First-principles data

ωB97X-D3(BJ) gives gaseous LaCl2(OMe)⁻ (doublet, anion of: dichloro(methoxo)lanthanum) a ZPE of 1.143 eV, a lowest harmonic frequency of 18 1/cm and a highest normal-mode frequency (harmonic) of 3015 1/cm.
ωB97X-D3(BJ) predicts that gaseous InH(OiPr) (name: hydrido(isopropoxo)indium) has a ZPE of 2.798 eV.
ωB97X-D3(BJ) gives gaseous CHBr2 (name: dibromomethyl radical) a ZPE of 0.401 eV.
ωB97X-D3(BJ) predicts that gaseous MnI3 (name: manganese triiodide) has a ZPE of 0.052 eV.
ωB97X-D3(BJ) gives gaseous H2NO (name: aminoxyl radical) a ZPE of 0.728 eV.
ωB97X-D3(BJ) gives gaseous CuH2 (name: copper dihydride) a ZPE of 0.257 eV.
ωB97X-D3(BJ) predicts that gaseous BMeI⁻ (singlet, anion of: iodo(methyl)boron) has a ZPE of 1.014 eV, a lowest harmonic frequency of 118 1/cm and a highest normal-mode frequency (harmonic) of 3084 1/cm.
ωB97X-D3(BJ) predicts that gaseous Ta(NMe2)⁻ (quartet, anion of: (dimethylamido)tantalum) has a ZPE of 2.189 eV.
ωB97X-D3(BJ) predicts that gaseous ZrOBr⁻ (singlet, anion of: bromooxozirconium) has a ZPE of 0.081 eV.
ωB97X-D3(BJ) gives gaseous PtHMe3⁺ (doublet, cation of: hydridotrimethylplatinum) a ZPE of 3.133 eV.
ωB97X-D3(BJ) gives gaseous MoCp (name: (cyclopentadienyl)molybdenum) a ZPE of 2.249 eV.
ωB97X-D3(BJ) gives gaseous acnac⁺ (singlet, rearranged, cation of: the neutral radical of the 4-methylamino-3-penten-2-onato ligand) a ZPE of 4.229 eV.
ωB97X-D3(BJ) gives gaseous MoO2Cl2(SMe2) (name: dichloro(dimethyl sulfide)dioxomolybdenum) a ZPE of 2.409 eV.
ωB97X-D3(BJ) predicts that gaseous GeHF⁻ (doublet, anion of: fluorogermylene) has a ZPE of 0.183 eV.
ωB97X-D3(BJ) predicts that gaseous PH2Cl⁺ (doublet, cation of: chlorophosphine) has a ZPE of 0.511 eV.
ωB97X-D3(BJ) predicts that gaseous GeH(NH2) (name: amidohydridogermanium) has a ZPE of 0.887 eV, a lowest harmonic frequency of 495 1/cm and a highest normal-mode frequency (harmonic) of 3710 1/cm.
ωB97X-D3(BJ) gives gaseous SiCl2(NH2)⁻ (singlet, anion of: amidodichlorosilicon) a ZPE of 0.776 eV, a lowest harmonic frequency of 146 1/cm and a highest normal-mode frequency (harmonic) of 3626 1/cm.
ωB97X-D3(BJ) gives gaseous GaMe(Me-amd)⁺ (singlet, cation of: (N,N'-dimethylacetamidinato)(methyl)gallium) a ZPE of 4.604 eV.
ωB97X-D3(BJ) predicts that gaseous SiCl(NH2) (name: amidochlorosilicon) has a ZPE of 0.766 eV, a lowest harmonic frequency of 269 1/cm and a highest normal-mode frequency (harmonic) of 3691 1/cm.
ωB97X-D3(BJ) gives gaseous ZnCl(OCH2CF3)⁻ (doublet, anion of: chloro(2,2,2-trifluoroethoxo)zinc) a ZPE of 1.286 eV.
ωB97X-D3(BJ) predicts that gaseous MnOF2⁺ (triplet, cation of: difluorooxomanganese) has a ZPE of 0.188 eV.
ωB97X-D3(BJ) predicts that gaseous Ir(PF3)2 (name: bis(trifluorophosphine)iridium) has a ZPE of 0.589 eV.
ωB97X-D3(BJ) gives gaseous Mn(MeCp)(CO)3 (name: tricarbonyl(methylcyclopentadienyl)manganese) a ZPE of 3.830 eV.
ωB97X-D3(BJ) gives gaseous Al(OEt)2⁺ (singlet, rearranged, cation of: diethoxoaluminium) a ZPE of 3.864 eV.